Simulation summary

We ran MS-B86bl on HfNbS3Te in P3m1 (-1.5% uniaxial strain along [1-100]) and found that its near-Fermi-level density of states (DOS, window half-width ≈ 0.2 eV) is 0.543 states/eV per atom.
We ran PBEsol+DMFT on 1T-VSe₂ in P3̄m1, #164 (at 0.5 GPa) and found that its long-time d-shell moment in the paramagnet (maximum over sites) is 0.610 Bohr magnetons, its maximum short-time (τ = 0) d-shell moment is 1.926 Bohr magnetons and its quasiparticle mass enhancement is 1.592.
When orthorhombic Ga₆AsP₅ in C222, #21 (uniaxial ε_[010] = +1.6%, ε_⊥ = 0) is calculated with LDA, the calculated VBM–CBM gap is 1.27 eV.
When orthorhombic Ga₃Ir₅ in Cmmm, #65 is calculated with MACE-MPA-0 (machine-learned potential), the bulk modulus B is 262 GPa.
We ran HSE on monoclinic Ga₃B₅N₆Sb₂ in Pm, #6 (remark: doubtful: the cells may differ in a second way, such as a distortion that only some of them made, so their differences needn't come from the stated change) and found that its calculated VBM–CBM gap is 0.27 eV.
We ran PBEsol+DMFT on trigonal FeOsSrO₆ in P3̄1m, #162 (remark: not the ground state) and found that its long-time d-shell moment in the paramagnet (maximum over sites) is 2.946 Bohr magnetons and its maximum short-time (τ = 0) d-shell moment is 3.197 Bohr magnetons.
We ran r²SCAN on NbRh2 in P63/mmc and found that its ΔE_f is -0.22 eV atom⁻¹.
We ran GGA-PBEsol on trigonal AlNiCo in P3m1, #156 and found that its bulk modulus B is 162 GPa.
When CdAsP in C2 (at 1 GPa) is calculated with GGA-PBEsol, the near-Fermi-level density of states (DOS, window half-width ≈ 0.2 eV) is 0.313 states/eV per atom.
When tetragonal Co₄W₄Ta in I4/mmm, #139 (same cell size and shape as TaW₄Mo₄) is calculated with r2SCAN+rVV10, the near-Fermi-level density of states (DOS, window half-width ≈ 0.2 eV) is 0.809 states/eV per atom, the spin polarization near E_F is 3.04 % and the largest atomic spin magnetic moment is 1.958 Bohr magnetons.
When monoclinic WMoZrO₈ in Cm, #8 (uniaxial strain ε = +1.5% along [010]) is calculated with SevenNet-0 (machine-learned potential), the total energy per atom referenced to zero strain is 0.800 meV/atom and the σ_uniaxial (tensile > 0) is 0.988 GPa.
When In6N4PAs in P3m1 (+2% biaxial strain in the (0001) plane) is calculated with GGA-PBEsol, the average volume per atom is 19.2 A^3/atom.
When Sr2AuO2I in R-3m is calculated with LAK (remark: doubtful), the hole conductivity effective mass (directional harmonic mean) is 6.611 m_e.
When orthorhombic HfBa₂STe₂Se in Immm, #71 (-0.8% (010) biaxial strain) is calculated with HSE, the lattice constant a is 4.926 Å, the lattice parameter b is 5.219 Å, the unit cell dimension c is 17.39 Å, the crystallographic density D_x is 6.087 g/cc, the mean nearest-neighbour distance is 2.873 Å and the shortest S–X distance (X in the first shell) is 2.463 Å.
We ran HSEsol on cubic CoNi₂Si in F4̄3m, #216 and found that its stiffness matrix element C44 is 131.1 GPa and its Hill-averaged Poisson ratio is 0.388.
We ran rev-vdW-DF2 on monoclinic TaPCl in Cm, #8 and found that its ΔE_f is -0.68 eV atom⁻¹.